With PET-OMAD-S (machine-learned potential), we obtain for Ag3AsSe4 (P-43m) (-2.4% biaxial strain in the (111) plane) a volume per atom of 24.7 Å³/atom.
Calculations on AlCuPdRh (F-43m) with mBEEF yield a volume per atom of 13.0 Å³/atom.
With SCAN+rVV10, we obtain for Be2PbS3 (P-3m1) an average DOS within approximately ±0.2 eV of the Fermi level of 0.085 states/eV per atom.
With PBEsol, we obtain for CaY2GeO6 (R-3) a hole conductivity effective mass (directional harmonic mean) of 1.595 m_0, a Hill-averaged shear modulus GH of 64.16 GPa, an E_VRH of 163.3 GPa, a stiffness matrix element C11 of 266.9 GPa and a stiffness matrix element C12 of 104.2 GPa.
Calculations on Hf3NiN (Cmcm) with PET-OMat-S (machine-learned potential) yield a formation energy per atom of -1.03 eV/atom.
Calculations on LiPbRuTa (F-43m) with PET-OMat-S (machine-learned potential) yield an aggregate compressional wave velocity VP of 4.240 km/s, a polycrystalline transverse sound velocity of 2.156 km/s and a θD from elastic constants of 282.2 K.
Calculations on At6Cs4KNa (C2/m) with r2SCAN yield a volume per atom of 55.4 Å³/atom.
With PBEsol, we obtain for SrMnRuP2 (I-4m2) (remark: not the ground state) a volume per atom of 17.1 Å³/atom.